[PET-MAD-S 1.6 (machine-learned potential)] Zr4SSeTe6 [Pm] (remark: doubtful: it includes the strain energy of another functional's geometry): ΔEf = -1.09 eV/atom
[PBE+D3(BJ)] In4Te2SeS [P3m1]: ΔEf = -0.38 eV/atom
[rev-vdW-DF2] Hf2MoS3Te3 [Cm]: ΔEf = -0.94 eV/atom
[DFT (PBE)] RhMn2La [Ama2]: ΔEf = -0.12 eV/atom
[DFT (PBE)] Sn2CuCoTa2 [P3m1] (remark: doubtful: it includes the strain energy of another functional's geometry): ΔEf = 0.06 eV/atom
[DFT (PBEsol)] YSc2N3 [C2/m] (remark: doubtful: it includes the strain energy of another functional's geometry): ΔEf = -1.95 eV/atom
[PET-OMat-S (machine-learned potential)] Zn2GeSiN4 [P21]: ΔEf = -0.54 eV/atom
[revPBE+D3(BJ)] As2STe2 [R3m]: ΔEf = -0.07 eV/atom